Computed values

Calculations on D0a TiCu3 with DFT-r2SCAN yield a density of 7.82 g/cm³, an energy above competing phases of 7 meV/atom and a states at Fermi level of 0.65 per eV per atom.